With full matrix elements in PBEsol, on HSE06's bands, we obtain for spinel CdAl2O4 an electron mobility from full matrix elements of 280 cm²/(V s).
With full matrix elements in PBEsol, on HSE06's bands, we obtain for GaAs an electron mobility from full matrix elements of 13000 cm²/(V s) and a hole mobility from full matrix elements of 470 cm²/(V s).
With full matrix elements in PBEsol, on HSE06's bands, we obtain for BaIBr (space group Pnma) an electron mobility from full matrix elements of 23 cm²/(V s) and a hole mobility from full matrix elements of 7 cm²/(V s).
With full matrix elements in PBEsol, on HSE06's bands, we obtain for AgZn2InS4 (space group I-42m) an electron mobility from full matrix elements of 490 cm²/(V s).
Calculations on Ag2GeS3 (space group Cc) with full matrix elements in PBEsol, on HSE06's bands yield an electron mobility from full matrix elements of 460 cm²/(V s).
With full matrix elements in PBEsol, on HSE06's bands, we obtain for CsErO2 (space group P63/mmc) an electron mobility from full matrix elements of 53 cm²/(V s).
Calculations on 3R-ZrCl2 with full matrix elements in PBEsol, on HSE06's bands yield an electron mobility from full matrix elements of 97 cm²/(V s).
Calculations on AgAl3As2Se2 (space group P-4m2) with full matrix elements in PBEsol, on HSE06's bands yield an electron mobility from full matrix elements of 890 cm²/(V s) and a hole mobility from full matrix elements of 59 cm²/(V s).
With full matrix elements in PBEsol, on HSE06's bands, we obtain for WS2 (space group R3m) an electron mobility from full matrix elements of 1400 cm²/(V s) and a hole mobility from full matrix elements of 810 cm²/(V s).
Calculations on MgMoN2 (space group P63/mmc) with full matrix elements in PBEsol, on HSE06's bands yield an electron mobility from full matrix elements of 170 cm²/(V s).
Calculations on SrBi2O6 (space group P-31m) with full matrix elements in PBEsol, on HSE06's bands yield an electron mobility from full matrix elements of 76 cm²/(V s).
With full matrix elements in PBEsol, on HSE06's bands, we obtain for CoSbS (space group P213) an electron mobility from full matrix elements of 47 cm²/(V s) and a hole mobility from full matrix elements of 320 cm²/(V s).
Calculations on CsSrBr3 (space group Pnma) (carriers: electrons) with full matrix elements in PBEsol, on HSE06's bands yield an electron mobility from full matrix elements of 25 cm²/(V s).
With full matrix elements in PBEsol, on HSE06's bands, we obtain for Ag2S (space group Cmcm) an electron mobility from full matrix elements of 110 cm²/(V s).
Calculations on RbNbO3 (space group P4mm) with full matrix elements in PBEsol, on HSE06's bands yield an electron mobility from full matrix elements of 24 cm²/(V s).
Calculations on PtS2 (space group R-3m) with full matrix elements in PBEsol, on HSE06's bands yield an electron mobility from full matrix elements of 160 cm²/(V s).
Calculations on Sr3Ga2As4 (space group C2/c) (carriers: electrons) with full matrix elements in PBEsol, on HSE06's bands (remark: not converged) yield an electron mobility from full matrix elements of 120 cm²/(V s).
Calculations on LiAgGa2Te4 (space group I-4) with full matrix elements in PBEsol, on HSE06's bands yield an electron mobility from full matrix elements of 870 cm²/(V s).
With full matrix elements in PBEsol, on HSE06's bands, we obtain for CaCuSF (space group P4/nmm) an electron mobility from full matrix elements of 84 cm²/(V s).
Calculations on Mg2HgTe3 (space group Cc) with full matrix elements in PBEsol, on HSE06's bands yield an electron mobility from full matrix elements of 450 cm²/(V s).
With full matrix elements in PBEsol, on HSE06's bands, we obtain for ordered Mg0.5Cd0.5Se (space group P-4m2) an electron mobility from full matrix elements of 380 cm²/(V s).
With full matrix elements in PBEsol, on HSE06's bands, we obtain for Ag2Cu2TiS4 (space group I-42m) (carriers: both) an electron mobility from full matrix elements of 58 cm²/(V s) and a hole mobility from full matrix elements of 20 cm²/(V s).
Calculations on ordered Mg0.5Zn0.5S (space group Pna21) (carriers: electrons) with full matrix elements in PBEsol, on HSE06's bands yield an electron mobility from full matrix elements of 280 cm²/(V s).
Calculations on BaCdOTe (space group P63mc) with full matrix elements in PBEsol, on HSE06's bands yield an electron mobility from full matrix elements of 190 cm²/(V s) and a hole mobility from full matrix elements of 40 cm²/(V s).
With full matrix elements in PBEsol, on HSE06's bands, we obtain for rutile GeO2 (space group P42/mnm) an electron mobility from full matrix elements of 410 cm²/(V s).
With full matrix elements in PBEsol, on HSE06's bands, we obtain for Cu2InAlS4 (space group I-4) an electron mobility from full matrix elements of 580 cm²/(V s).
With full matrix elements in PBEsol, on HSE06's bands, we obtain for TbHI2 (space group R3m) an electron mobility from full matrix elements of 16 cm²/(V s).